Formula & Case & Method & Ionisation energy [eV] \\
\hline
Sb₂Se₃ & two-dimensional (2D) nanosheet & r²SCAN & 5.53 \\